DFT results

Formula  Space group  System  Method  Remark  Fermi contact hyperfine parameter a of ¹¹⁵In [MHz]  ¹¹⁵In anisotropic HF coupling A_aniso (A∥ = A_iso + 2A_aniso) [MHz]
bixbyite In2O3  Ia-3  S on O's site, charge +1, spin 1/2, about C1 symmetry, nucleus: In with 6 O at 2.11 to 2.33 Å, 4.58 Å from the atom with the most spin  PBEsol on HSE06 geometries  this charge is never the stable one; the isotropic part lacks core polarization  -37.7  6.12
InGaZnO4  P2/m  W on In's site next to a vacancy of In, Ga and Zn ordered in rows, charge +2, spin 1, on the In site with 6 O at a mean 2.19 Å and the In site with 6 O at a mean 2.19 Å, about C2 symmetry, nucleus: In with 6 O at 2.11 to 2.22 Å, 2.22 Å from the atom with the most spin, mean of 2 alike  r2SCAN on HSE06 geometries  the isotropic part lacks core polarization  -47.1  -1.11